| Crystal | Space group | Case | Functional | Remark | Result |
|---|---|---|---|---|---|
| NiMgO₂ | No. 123 | - | DFT-PBEsol | doubtful | maximum local spin moment 0.279 μB |
| MoWSi₄ | No. 12 | (100) facet, 7.8 Å film | DFT-PBEsol | - | surface energy per unit area 2.7 J/m2 |